Calculated properties

[DFT-r2SCAN] amorphous indium gallium oxide with an atomic In:Ga ratio of 1:5, O atom (bonded to 3 Ga; 3.40 Å from the defect) at an O vacancy holding one H (charge +1; as H on metal; the missing O was bonded to 1 In and 2 Ga; nearest metals Ga at 1.8 Å, In at 2.3 Å, Ga at 3.0 Å, Ga at 3.6 Å and Ga at 3.7 Å) (remark: such values missed their lab check; a learned potential made the glass; includes a lasting rearrangement of the glass): NQCC C_Q for ¹⁷O = 5.18 MHz, η (EFG) = 0.71
[DFT-r2SCAN] amorphous In-Ga-Zn oxide (In:Ga:Zn = 3:2:1), O atom (bonded to 3 In and 1 Ga at 2.08 to 2.24 Å), defect-free, quenched sample 8 (remark: such values missed their lab check; a learned potential made the glass; the sign means little, as η is near 1): NQCC C_Q for ¹⁷O = -2.41 MHz, η (EFG) = 0.98
[DFT-r2SCAN] amorphous In-Ga-Zn-O (In:Ga:Zn = 5:1:6), O atom (bonded to 2 In and 2 Zn at 1.93 to 2.24 Å), melt-quench model no. 5, without defects (remark: such values missed their lab check; a learned potential made the glass): NQCC C_Q for ¹⁷O = 4.23 MHz, η (EFG) = 0.20
[LAK on r²SCAN geometries] amorphous indium zinc oxide with an atomic In:Zn ratio of 5:1, O atom (bonded to 1 In and 3 Zn; 3.04 Å from the defect) at an O vacancy (charge +2; the missing O was bonded to 2 In and 1 Zn; nearest metals Zn at 2.3 Å, In at 2.5 Å, In at 2.9 Å, Zn at 3.2 Å and In at 3.2 Å) (remark: such values missed their lab check; a learned potential made the glass): NQCC C_Q for ¹⁷O = -2.95 MHz
[DFT-r2SCAN] amorphous In-Ga-Zn-O (In:Ga:Zn = 1:4:1), O atom (bonded to 1 In and 2 Ga; 3.36 Å from the defect) at an O vacancy (charge +2; the missing O was bonded to 2 Ga and 1 Zn; nearest metals Ga at 1.9 Å, Zn at 2.1 Å, Ga at 2.6 Å, Ga at 3.4 Å and Ga at 3.4 Å) (remark: such values missed their lab check; a learned potential made the glass; includes a lasting rearrangement of the glass): NQCC C_Q for ¹⁷O = 4.65 MHz, η (EFG) = 0.71
[LAK on r²SCAN geometries] amorphous gallium zinc oxide with an atomic Ga:Zn ratio of 1:2, O atom (bonded to 2 Ga and 1 Zn; 3.98 Å from the defect) at interstitial H (charge +1; as a hydroxyl; nearest metals Zn at 2.3 Å, Zn at 2.4 Å, Ga at 2.5 Å, Zn at 2.5 Å and Zn at 2.5 Å) (remark: such values missed their lab check; a learned potential made the glass): NQCC C_Q for ¹⁷O = 5.38 MHz
[DFT-r2SCAN] amorphous indium zinc oxide with an atomic In:Zn ratio of 2:1, O atom (bonded to 2 In and 1 Zn at 1.97 to 2.14 Å), melt-quench model no. 6, without defects (remark: such values missed their lab check; a learned potential made the glass): NQCC C_Q for ¹⁷O = 2.89 MHz, η (EFG) = 0.69
[LAK on r²SCAN geometries] amorphous indium gallium oxide with an atomic In:Ga ratio of 1:2, O atom (bonded to 3 In and 1 Ga; to 2 In and 1 Ga without the defect; 2.84 Å from the defect) at an O vacancy with one H 3.6 Å away (charge -1; as H on metal; the missing O was bonded to 1 In and 2 Ga; the metals nearest to the vacant site are In at 1.5 Å, Ga at 1.7 Å, In at 2.5 Å, Ga at 3.0 Å and Ga at 3.3 Å) (remark: such values missed their lab check; a learned potential made the glass; metals trap two of the electrons, and in HSE06 such forms are almost never as stable as charge +1): NQCC C_Q for ¹⁷O = -1.50 MHz
[LAK on r²SCAN geometries] amorphous In-Ga-Zn oxide (In:Ga:Zn = 1:1:4), O atom (neighbours Ga at 1.87 Å (which has 4 O), Zn at 1.94 Å (4 O), In at 2.13 Å (5 O); 2.86 Å from the defect) at an O vacancy (charge +2; the missing O was bonded to 1 In and 2 Zn; nearest metals Zn at 1.9 Å, Zn at 2.2 Å, Zn at 2.6 Å, In at 3.0 Å and In at 3.4 Å) (remark: such values missed their lab check; a learned potential made the glass): NQCC C_Q for ¹⁷O = 3.87 MHz, η (EFG) = 0.26
[HSE06 on r²SCAN geometries] amorphous gallium zinc oxide with an atomic Ga:Zn ratio of 2:1, O atom (bonded to 3 Ga at 1.88 to 1.92 Å), melt-quench model no. 6, without defects (remark: such values missed their lab check; a learned potential made the glass): NQCC C_Q for ¹⁷O = 6.33 MHz
[LAK on r²SCAN geometries] amorphous gallium zinc oxide with an atomic Ga:Zn ratio of 1:1, O atom (bonded to 1 Ga and 2 Zn; 3.57 Å from the defect) at an O vacancy holding one H (charge +1; as H on metal; the missing O was bonded to 2 Ga and 1 Zn; nearest metals Ga at 1.5 Å, Ga at 2.1 Å, Zn at 2.3 Å, Ga at 3.3 Å and Ga at 3.4 Å) (remark: such values missed their lab check; a learned potential made the glass): NQCC C_Q for ¹⁷O = 5.07 MHz
[HSE06 on r²SCAN geometries] amorphous In-Ga-Zn-O (In:Ga:Zn = 3:1:1), O atom (bonded to 1 In and 2 Ga; 3.27 Å from the defect) at an O vacancy with one H 2.8 Å away (charge -1; as H on metal; the missing O was bonded to 3 In and 1 Ga; the metals nearest to the vacant site are Ga at 1.4 Å, In at 2.0 Å, In at 2.5 Å, In at 3.6 Å and Ga at 3.9 Å) (remark: such values missed their lab check; a learned potential made the glass; metals trap two of the electrons, and in HSE06 such forms are almost never as stable as charge +1): NQCC C_Q for ¹⁷O = 6.32 MHz
[HSE06 on r²SCAN geometries] amorphous InGaZnO4 generated with a cooling rate of 3 K/ps, O atom (bonded to 1 In, 1 Ga and 2 Zn; to 2 In, 1 Ga and 1 Zn without the defect; 2.57 Å from the defect) at interstitial H (charge -1; as H on metal; nearest metals Ga at 1.8 Å, In at 1.9 Å, Ga at 2.6 Å, In at 2.8 Å and Zn at 3.5 Å) (remark: such values missed their lab check; a learned potential made the glass; usually not the lowest form at this charge; includes a lasting rearrangement of the glass; the sign means little, as η is near 1): NQCC C_Q for ¹⁷O = 3.21 MHz
[HSE06 on r²SCAN geometries] amorphous gallium zinc oxide with an atomic Ga:Zn ratio of 5:1, O atom (bonded to 3 Ga and 1 Zn; to 2 Ga and 1 Zn without the defect; 3.58 Å from the defect) at interstitial H (charge -1; as a hydroxyl; nearest metals Ga at 2.5 Å, Zn at 2.5 Å, Ga at 2.6 Å, Ga at 2.7 Å and Ga at 2.9 Å) (remark: such values missed their lab check; a learned potential made the glass; metals trap two of the electrons): NQCC C_Q for ¹⁷O = 2.81 MHz
[DFT-r2SCAN] amorphous In-Ga-Zn-O (In:Ga:Zn = 2:1:3), O atom (bonded to 2 In and 1 Zn at 1.98 to 2.09 Å), melt-quench model no. 5, without defects (remark: such values missed their lab check; a learned potential made the glass): NQCC C_Q for ¹⁷O = 4.98 MHz, η (EFG) = 0.49
[DFT-r2SCAN] amorphous indium gallium oxide with an atomic In:Ga ratio of 1:1, O atom (bonded to 2 In and 2 Ga; 3.23 Å from the defect) at interstitial H (charge -1; as H on metal; nearest metals Ga at 1.8 Å, In at 2.1 Å, In at 2.3 Å, In at 3.0 Å and Ga at 3.3 Å) (remark: such values missed their lab check; a learned potential made the glass; usually not the lowest form at this charge): NQCC C_Q for ¹⁷O = 2.45 MHz, η (EFG) = 0.44